First-principles data

- trigonal ScBN2 (space group P3m1): MACE-MPA-0 (machine-learned potential) volume per atom 10.0 Å3/atom
- YCBr, freestanding sheet: r²SCAN electron work function 4.55 eV
- trigonal AuInSn (space group P3m1): PBE E_form -0.12 eV atom⁻¹
- orthorhombic ordered Ga0.2Al0.8Sb (space group Imm2), (100) in-plane biaxial strain of +1.5%, no out-of-plane cell relaxation: PBEsol (remark: without LO-TO splitting) top zone-centre optical mode 308 cm⁻¹
- monoclinic ordered Hf0.5Ti0.5Si (space group P2_1/m), biaxially strained by +1% in the (100) plane: PBE volume per atom 16.4 Å3/atom
- trigonal InGaAlN3 (space group P3m1), biaxially strained by -1.5% in the (0001) plane: PBEsol strain component in the direction normal to (0001) 0.832 %
- trigonal VSnPtSe6 (space group P3m1): LDA magnetization M 0.14 Bohr magnetons per atom
- hexagonal CoSi2 (space group P6/mmm): SevenNet-l3i5 (machine-learned potential) relative energy (fluorite-type polymorph taken as zero) 661.9 meV atom⁻¹
- monoclinic SnMoS4 (space group P2_1/m), biaxially strained by -1.5% in the (001) plane: PBE+D3(BJ) DOS near EF (about ±0.4 eV) 0.240 states/eV per atom, elastic strain energy 5.442 meV atom⁻¹, mean in-plane stress (negative in compression) -2.962 GPa
- hexagonal Sc2YAlO6 (space group P-6m2): PBEsol E_form -3.31 eV atom⁻¹
- monoclinic SnWTe4 (space group P2/m): PBEsol computed bandgap energy 0.00 eV
- HfWN2 (space group P-3m1): r²SCAN volume per atom 10.9 Å3/atom